Simulation summary

| Compound | Case | Functional | Si-Si bond length of the newly formed bond in the product [angstrom] | r(H-Si), bond formed, in the product geometry [angstrom] |
|---|---|---|---|---|
| H-covered Si(111) surface, apart from the reacting sites | reaction SiH3Cl(g) → SiH2Cl* + H* (dissociative adsorption) at two neighbouring top atoms (bare Si and bare Si), A = 1.15 nm² per surface cell | r2SCAN+rVV10 | 2.34 | 1.49 |